r2SCAN predicts that the (10-16)[1-210] symmetric tilt grain boundary in hcp Ti (remark: this method missed its lab check) has a specific grain boundary energy of 0.861 J m⁻² and a Vxs/A of 0.06 Å.